First-principles data

When tetragonal Ag₂Cu₄Ni (I4mm) (at 8 GPa) is calculated with DFT (PBEsol), the lattice constant a is 2.726 Å, the lattice constant c is 22.88 Å, the density is 10.32 g/cm³, the mean distance to the nearest neighbour is 2.470 Å, the shortest distance from Ni to its first shell of neighbours is 2.394 Å and the longest distance from Ni to its first shell of neighbours is 2.395 Å.

We ran DFT (PBE) on SiSn (Imm2) (+1.2% biaxial strain in the (001) plane) and found that its lattice constant a is 4.299 Å, its lattice constant b is 4.349 Å, its lattice constant c is 18.09 Å, its density is 4.324 g/cm³, its mean distance to the nearest neighbour is 2.583 Å and its shortest distance from Si to its first shell of neighbours is 2.482 Å.

When AlB2-type B₂Nb is calculated with DFT (PBE), the lattice constant a is 3.109 Å, the lattice constant c is 3.324 Å, the density is 6.838 g/cm³, the mean distance to the nearest neighbour is 2.012 Å, the shortest distance from Nb to its first shell of neighbours is 2.446 Å and the longest distance from Nb to its first shell of neighbours is 2.446 Å. Experimentally, it has a = 3.1, c = 3.3 Å (hexagonal) and a density of 6.98 g/cm³ (hexagonal).

We ran DFT (PBEsol) on rhombohedral AlAs₄Ga₄P (R3m) ((0001) biaxial strain, ε = -1%) and found that its lattice constant a is 3.934 Å, its lattice constant c is 48.92 Å, its density is 4.835 g/cm³, its mean distance to the nearest neighbour is 2.408 Å, its shortest distance from P to its first shell of neighbours is 2.356 Å and its longest distance from P to its first shell of neighbours is 2.391 Å.

When rhombohedral AlCu₂Ir (R3m) (at 5 GPa) is calculated with DFT (r2SCAN), the lattice constant a is 4.089 Å, the lattice constant c is 20.66 Å, the density is 11.54 g/cm³, the mean distance to the nearest neighbour is 2.447 Å, the shortest distance from Al to its first shell of neighbours is 2.430 Å and the longest distance from Al to its first shell of neighbours is 2.908 Å.

When hexagonal Ag₃Sb (P-6m2) ((0001) biaxial strain, ε = -1%) is calculated with DFT (PBEsol), the lattice constant a is 3.036 Å, the lattice constant c is 9.524 Å, the density is 9.730 g/cm³, the mean distance to the nearest neighbour is 2.887 Å, the shortest distance from Ag to its first shell of neighbours is 2.838 Å and the longest distance from Ag to its first shell of neighbours is 3.078 Å. As measured, unstrained Ag3Sb (dyscrasite) has a density of 9.74 g/cm³ (natural mineral).

When rhombohedral AlInO₆Sc₂ (R3) (R3-ordered, unlike-pair fraction 46%) is calculated with DFT (LDA), the lattice constant a is 5.206 Å, the lattice constant c is 13.67 Å, the density is 5.086 g/cm³ and the mean distance to the nearest neighbour is 1.964 Å.

We ran DFT (PBEsol) on Cd3Zn3S5Se (Cm) and found that its lattice constant a is 19.73 Å, its lattice constant b is 3.977 Å, its lattice constant c is 6.924 Å, its density is 4.756 g/cm³, its mean distance to the nearest neighbour is 2.384 Å and its β of the conventional cell is 96.80 °.

When monoclinic CN₂Nb₃ (C2/m) (uniaxial strain ε = +2.4% along [001]) is calculated with DFT (r2SCAN), the lattice constant a is 16.26 Å, the lattice constant b is 3.111 Å, the lattice constant c is 5.578 Å, the density is 7.988 g/cm³, the mean distance to the nearest neighbour is 2.193 Å and the shortest distance from C to its first shell of neighbours is 2.178 Å.

We ran DFT (r2SCAN) on GaBN2 (P3m1) and found that its lattice constant a is 2.887 Å, its lattice constant c is 4.786 Å, its density is 5.219 g/cm³ and its mean distance to the nearest neighbour is 1.653 Å.

When tetragonal Co₆FeMn (P4/mmm) (at 3 GPa) is calculated with DFT (PBEsol), the lattice constant a is 3.430 Å, the lattice constant c is 6.866 Å, the density is 9.545 g/cm³, the mean distance to the nearest neighbour is 2.412 Å, the shortest distance from Co to its first shell of neighbours is 2.407 Å and the longest distance from Co to its first shell of neighbours is 2.446 Å.

We ran DFT (PBEsol) on hexagonal Nb₄OP₂ (P-6m2) and found that its lattice constant a is 3.473 Å, its lattice constant c is 10.30 Å, its density is 6.940 g/cm³ and its mean distance to the nearest neighbour is 2.256 Å.

We ran DFT (PBE) on orthorhombic O₆Si₂Zr (C222) (uniaxial strain ε = -2% along [100]) and found that its lattice constant a is 5.107 Å, its lattice constant b is 10.01 Å, its lattice constant c is 6.105 Å, its density is 2.591 g/cm³, its mean distance to the nearest neighbour is 1.664 Å and its shortest distance from O to its first shell of neighbours is 1.622 Å.

We ran DFT (PBEsol) on PdNiSi2 (Pmn21) (+0.5% uniaxial strain along [001]) and found that its lattice constant a is 3.378 Å, its lattice constant b is 5.364 Å, its lattice constant c is 5.854 Å, its density is 6.928 g/cm³, its mean distance to the nearest neighbour is 2.333 Å and its shortest distance from Pd to its first shell of neighbours is 2.331 Å.

When tetragonal Hf₂O₈SiTi (I-4m2) (uniaxial strain ε = -2.4% along [110]) is calculated with DFT (PBEsol), the lattice constant a is 6.618 Å, the lattice constant c is 6.163 Å, the density is 6.906 g/cm³, the mean distance to the nearest neighbour is 1.774 Å, the longest distance from Hf to its first shell of neighbours is 2.334 Å and the mean transverse strain is 0.898 %.

We ran rev-vdW-DF2 on trigonal C₅Ge₃Si₆Sn₂ (P3m1) and found that its lattice constant a is 3.289 Å, its lattice constant c is 26.34 Å, its density is 4.602 g/cm³, its mean distance to the nearest neighbour is 2.065 Å, its shortest distance from Si to its first shell of neighbours is 1.901 Å and its longest distance from Si to its first shell of neighbours is 2.436 Å.

We ran DFT (PBEsol) on trigonal Al₃AsSb₂ (P3m1) and found that its lattice constant a is 4.248 Å, its lattice constant c is 10.42 Å, its density is 4.073 g/cm³, its mean distance to the nearest neighbour is 2.564 Å, its shortest distance from As to its first shell of neighbours is 2.468 Å and its longest distance from As to its first shell of neighbours is 2.555 Å.

When cubic CNdRh₃ (Pm-3m) is calculated with DFT (PBEsol), the lattice constant a is 4.171 Å, the density is 10.64 g/cm³, the mean distance to the nearest neighbour is 2.258 Å, the shortest distance from Nd to its first shell of neighbours is 2.949 Å and the longest distance from Nd to its first shell of neighbours is 2.949 Å.

When Ag5Cl4Br (C2/m) (+3% biaxial strain in the (001) plane) is calculated with DFT (PBEsol), the lattice constant a is 13.24 Å, the lattice constant b is 4.010 Å, the lattice constant c is 9.094 Å, the density is 6.019 g/cm³, the mean distance to the nearest neighbour is 2.680 Å and the shortest distance from Br to its first shell of neighbours is 2.750 Å.

When monoclinic GeNi₃PdSi₃ (Pm) (at 4 GPa) is calculated with DFT (PBE), the lattice constant a is 5.335 Å, the lattice constant b is 3.362 Å, the lattice constant c is 5.806 Å, the density is 7.006 g/cm³, the mean distance to the nearest neighbour is 2.328 Å and the shortest distance from Pd to its first shell of neighbours is 2.363 Å.

We ran DFT (r2SCAN) on trigonal N₃NbTa₂ (P3) (uniaxial strain ε = -1.6% along [11-20]) and found that its lattice constant a is 5.217 Å, its lattice constant c is 5.835 Å, its density is 12.13 g/cm³, its mean distance to the nearest neighbour is 2.075 Å, its shortest distance from Nb to its first shell of neighbours is 2.035 Å and its longest distance from Nb to its first shell of neighbours is 2.185 Å.

When tetragonal CaO₆SrTi₂ (P4/mmm) is calculated with DFT (PBEsol), the lattice constant a is 5.474 Å, the lattice constant c is 3.869 Å, the density is 4.575 g/cm³ and the mean distance to the nearest neighbour is 2.094 Å.

When 6H-SiC (P63mc) (started as P63mc) is calculated with DFT (PBE), the lattice constant a is 3.100 Å, the lattice constant c is 15.21 Å, the density is 3.156 g/cm³, the mean distance to the nearest neighbour is 1.898 Å and the shortest distance from Si to another atom is 1.897 Å. When it is measured, a = 3.08, c = 15.11 Å (α, hexagonal, 300 K) and the density is 3.211 g/cm³ (6H, 300 K).

When Zn2NI (P3m1) is calculated with PBE+D3(BJ), the lattice constant a is 3.617 Å, the lattice constant c is 6.896 Å, the density is 5.775 g/cm³ and the mean distance to the nearest neighbour is 2.145 Å.

When orthorhombic BiO₆Sr₂Ta (Pmm2) (at 4 GPa) is calculated with DFT (PBEsol), the lattice constant a is 3.943 Å, the lattice constant b is 7.629 Å, the lattice constant c is 5.216 Å, the density is 6.997 g/cm³, the mean distance to the nearest neighbour is 2.074 Å and the shortest distance from O to its first shell of neighbours is 1.861 Å.

We ran PBE+D3(BJ) on rhombohedral S₂W (uniaxial strain ε = +1.6% along [11-20]) and found that its lattice constant a is 3.162 Å, its lattice constant c is 18.05 Å, its density is 7.831 g/cm³, its mean distance to the nearest neighbour is 2.403 Å, its shortest distance from W to its first shell of neighbours is 2.403 Å and its longest distance from W to its first shell of neighbours is 2.416 Å. Experiment gives unstrained S2W (3R, R3m) a = 3.158, c = 18.49 Å and a density of 7.73 g/cm³.

When rhombohedral Al₂BaO₆Zr (R32) (at 1.5 GPa) is calculated with DFT (PBEsol), the lattice constant a is 5.337 Å, the lattice constant c is 13.08 Å, the density is 5.845 g/cm³, the mean distance to the nearest neighbour is 1.992 Å, the shortest distance from Al to its first shell of neighbours is 1.867 Å and the longest distance from Al to its first shell of neighbours is 2.011 Å.

We ran PBE+D3(BJ) on 1T-HfSe2 (P-3m1) (+1.5% biaxial strain in the (0001) plane) and found that its lattice constant a is 3.771 Å, its lattice constant c is 6.030 Å, its density is 7.523 g/cm³, its mean distance to the nearest neighbour is 2.680 Å, its shortest distance from Hf to its first shell of neighbours is 2.680 Å and its longest distance from Hf to its first shell of neighbours is 2.680 Å. When unstrained HfSe2 (CdI2 type, P-3m1) is measured, a = 3.748 Å. When unstrained HfSe2 (P-3m1) is measured, the density is 7.46 g/cm³.

When monoclinic GeN₈Si₅ (Pm) (uniaxial strain ε = -1.2% along [010]) is calculated with DFT (PBEsol), the lattice constant a is 7.696 Å, the lattice constant b is 2.903 Å, the lattice constant c is 7.720 Å, the density is 3.607 g/cm³, the mean distance to the nearest neighbour is 1.738 Å and the shortest distance from N to its first shell of neighbours is 1.719 Å.

We ran DFT (PBEsol) on zincblende CHf (at 8 GPa) and found that its lattice constant a is 4.921 Å, its density is 10.62 g/cm³, its mean distance to the nearest neighbour is 2.131 Å, its shortest distance from Hf to its first shell of neighbours is 2.131 Å, its longest distance from Hf to its first shell of neighbours is 2.131 Å and its change in volume is -4.383 %. As measured, CHf (rock salt, Fm-3m) at ambient pressure has a density of 12.67 g/cm³ (theoretical density).

We ran PBE+U on Mn2Nb2VO8 (C2/c) and found that its lattice constant a is 19.41 Å, its lattice constant b is 6.163 Å, its lattice constant c is 5.317 Å and its β of the conventional cell is 90.20 °.

When tetragonal Bi₄Ca₂FeMo (P-4m2) (at 4.5 GPa) is calculated with DFT (PBE), the lattice constant a is 4.345 Å, the lattice constant c is 10.39 Å, the density is 9.040 g/cm³, the mean distance to the nearest neighbour is 2.961 Å, the shortest distance from Mo to its first shell of neighbours is 2.785 Å and the longest distance from Mo to its first shell of neighbours is 3.072 Å.